DFT results

r²SCAN predicts that the (10-11) surface plane of LaAu2 (space group P6/mmm) (remark: on (10−11), N next to La, H to Au and La) has a dissociation barrier of adsorbed NH3 (r2SCAN) of 1.04 eV, a r²SCAN barrier height Eb for dissociative chemisorption of gaseous NH3 of 0.16 eV, an EFS(NH3 dissociation, adjacent fragments, r²SCAN) of -1.09 eV and a r²SCAN transition state energy for dissociative chemisorption of NH3 of 0.157 eV.
r²SCAN predicts that the (100) surface plane of B1 ZrC (remark: on (100), N next to Zr, H to C and Zr) has a dissociation barrier of adsorbed NH3 (r2SCAN) of 0.87 eV, a r²SCAN barrier height Eb for dissociative chemisorption of gaseous NH3 of 0.09 eV and a r²SCAN transition state energy for dissociative chemisorption of NH3 of 0.09 eV.
r²SCAN predicts that the (100) surface of VMo4Ge3 (space group I4/mcm) (remark: on (100), next to Mo) has a dissociation barrier of adsorbed NH3 (r2SCAN) of 0.55 eV, a r²SCAN transition state energy for dissociative chemisorption of NH3 of -0.476 eV and an EFS(NH3 dissociation, adjacent fragments, r²SCAN) of -2.10 eV.
r²SCAN gives the (131) surface plane of CaCuSn3 (space group Cmmm) (remark: on (131), N next to Ca, H to Ca and Sn) a dissociation barrier of adsorbed NH3 (r2SCAN) of 1.82 eV, a r²SCAN barrier height Eb for dissociative chemisorption of gaseous NH3 of 0.90 eV, an EFS(NH3 dissociation, adjacent fragments, r²SCAN) of 0.19 eV and a r²SCAN transition state energy for dissociative chemisorption of NH3 of 0.903 eV.